{"formula": "Nb2Ru", "sg": "P-3m1", "case": "(10-10) surface, 11.7 Å film", "xc": "MS1", "density of states N(E) averaged over approximately E_F ± 0.2 eV [states/eV per atom]": 0.813}
{"formula": "V3Cr4", "sg": "R3m, #160", "xc": "HISS", "calculated energy band gap [eV]": 0.0}
{"formula": "RbBiF6", "sg": "R-3", "case": "(11-20) surface, 3.9 Å film", "xc": "HSE06", "valence band maximum below the vacuum level [eV]": 11.3}
{"formula": "Mg2YAg", "sg": "F-43m, #216", "case": "(110) facet, slab thickness = 12.4 Å", "xc": "r2SCAN", "density of states N(E) averaged over approximately E_F ± 0.2 eV [states/eV per atom]": 0.712}